{"compound": "hexagonal Ca3SbBO3", "space_group": "P6_3/mmc", "method": "DFT-r2SCAN", "net magnetic moment μ [Bohr magnetons per atom]": 0.00}
{"compound": "ScGa2", "space_group": "Imma", "method": "DFT-r2SCAN", "net magnetic moment μ [Bohr magnetons per atom]": 0.00}